Computed values

formula & case & method & remark & result \\
\hline
Ru(0001), with a quarter layer of O in hcp hollows (2×2) & C atom (bonded to 3 H and C) of intact adsorbed HexSH, coverage 0.99 per nm² & r2SCAN+rVV10 & - & shortest C-H bond distance 1.09 angstrom; maximum bond distance r_max(C–H) 1.12 angstrom; C–C bond length 1.52 angstrom; z − z(top heavy atom of the adsorbate-free surface) 1.8 angstrom \\
clean Si(100)-p(2×2) with buckled dimers & C atom (in C2H6N; bonded to 3 H and N; one of 2 alike) of reacted Ta(NMe2)5 (split into C6H18N3Ta (on Si) and 2 × C2H6N (on Si)), coverage 0.85 per nm² & r2SCAN+rVV10 & other products may be lower & shortest C-H bond distance 1.09 angstrom; maximum bond distance r_max(C–H) 1.10 angstrom; bond length d(C-N) 1.45 angstrom; z − z(top heavy atom of the adsorbate-free surface) 1.5 angstrom \\
(101) surface of α-cristobalite SiO2 with a single-silanol density of 4.9 nm⁻² & C atom (in C9H23HfN2O; bonded to 3 H and N; 3.9 Å above the adsorbate-free surface's top heavy atom) of the adsorbed product of the step O-Hf(NEtMe)3* + iPrOH → O-Hf(NEtMe)2(OiPr)* + HNEtMe (earlier: Hf(NEtMe)4 binds at O-H and loses NEtMe as HNEtMe), coverage 0.61 per nm² & r2SCAN+rVV10 & the product may have lower forms & shortest C-H bond distance 1.09 angstrom; maximum bond distance r_max(C–H) 1.10 angstrom; bond length d(C-N) 1.45 angstrom \\
bare monoclinic ZrO2(-111) & C atom (in C6H18N3Zr; bonded to 3 H and N; C-N 1.46 Å) of reacted Zr(NMe2)4 (split into C6H18N3Zr (on O and Zr) and C2H6N (on Zr)), coverage 0.75 per nm² & r2SCAN+rVV10 & other products may be lower & shortest C-H bond distance 1.09 angstrom; maximum bond distance r_max(C–H) 1.10 angstrom; z − z(top heavy atom of the adsorbate-free surface) 2.0 angstrom \\
amorphous Al2O3 with 7.2 OH per nm² & C atom (bonded to 2 H, N and C; one of 2 alike) of intact adsorbed HNEt2, coverage 0.90 per nm² & r2SCAN+rVV10 & one small patch, and a learned potential made the glass; the surface is metastable, as it has a lower form & shortest C-H bond distance 1.09 angstrom; maximum bond distance r_max(C–H) 1.10 angstrom; bond length d(C-N) 1.50 angstrom; C–C bond length 1.51 angstrom; z − z(top heavy atom of the adsorbate-free surface) 1.1 angstrom \\
pristine RuAl(110) & C atom (bonded to 2 H and C, and to Ru of the surface) of intact adsorbed GaEt3, coverage 1.00 per nm² & r2SCAN+rVV10 & partly dissociated, with a bond stretched by over 18%; at best metastable, as a reacted form is lower & shortest C-H bond distance 1.10 angstrom; maximum bond distance r_max(C–H) 1.12 angstrom; C–C bond length 1.52 angstrom; C–Ru bond length to the surface 2.28 angstrom; z − z(top heavy atom of the adsorbate-free surface) 2.3 angstrom \\
hydroxylated m-HfO2(-111) slab with 2.3 singly coordinated and 2.3 bridge-bonded OH groups per nm² of surface & C atom (in C9H17HfN2O3; bonded to 2 H, N and O) of the adsorbed product of the step O-Hf(C5H5)(NMe2)2* + O3 → O-Hf(C5H5)(NMe2)(NMeCH2-OOOH)* (earlier: HfCp(NMe2)3 binds at O-H and loses NMe2 as HNMe2), coverage 0.76 per nm² & r2SCAN+rVV10 & the product may have lower forms & shortest C-H bond distance 1.09 angstrom; maximum bond distance r_max(C–H) 1.10 angstrom; bond length d(C-N) 1.46 angstrom; bond length d(C-O) 1.46 angstrom; z − z(top heavy atom of the adsorbate-free surface) 1.6 angstrom \\
bare (111)-oriented copper surface & C atom (bonded to 3 H and Si; one of 3 alike) of intact adsorbed SiMe3(NMe2), coverage 1.14 per nm² & r2SCAN+rVV10 & - & shortest C-H bond distance 1.09 angstrom; maximum bond distance r_max(C–H) 1.10 angstrom; bond length d(C-Si) 1.86 angstrom; z − z(top heavy atom of the adsorbate-free surface) 3.1 angstrom \\
(0001) surface of β-Si3N4 with NH2 and NH coverages of 6.0 and 6.0 nm⁻² & C atom (in C4H8O; bonded to 2 H and 2 C; one of 2 alike) of reacted butanal (turned into C4H10NO (with NH2 from the slab, on Si)), coverage 0.67 per nm² & r2SCAN+rVV10 & other products may be lower & shortest C-H bond distance 1.09 angstrom; maximum bond distance r_max(C–H) 1.10 angstrom; C–C bond length 1.52 angstrom; z − z(top heavy atom of the adsorbate-free surface) 2.3 angstrom \\
Mo(110), with half a layer of O in threefold hollows (2×1) & C atom (in C2H8NSi; bonded to 3 H and N; one of 2 alike) of reacted SiH3(NMe2) (split into C2H8NSi (on Mo and O) and H (on Mo)), coverage 0.89 per nm² & r2SCAN+rVV10 & other products may be lower & shortest C-H bond distance 1.09 angstrom; maximum bond distance r_max(C–H) 1.10 angstrom; bond length d(C-N) 1.48 angstrom; z − z(top heavy atom of the adsorbate-free surface) 2.1 angstrom \\